Task: estimate the MACE-MPA-0 (machine-learned potential) result for Cu2FeI4 (I-42m).
Answer: volume per atom 32.8 Å^3/atom

Task: estimate the r2SCAN result for CuNbO3 (C2/m) (under biaxial strain of +2.4% in the (001) plane) (remark: doubtful).
Answer: static relative permittivity 18.3